amorphous Al2O3 between Mo(110) electrodes with 6.2 more O per nm², added Mg atom (bonded to 5 O at 1.93 to 2.33 Å; 2.5 Å into the amorphous Al2O3 from the electrode's outer plane) at Mg on Al's site (2.5 Å into the amorphous Al2O3 from the electrode's outer plane) in a stack by LAK ΔSCF on r2SCAN geometries (remark: atoms' shifts narrowly missed their lab check; one small model of the interface; the stack has a lower, rebuilt form; the oxide's binding energies are probably too high) → Fermi-level-referenced Mg 2p binding energy (calibrated with one measured line) 49.62 eV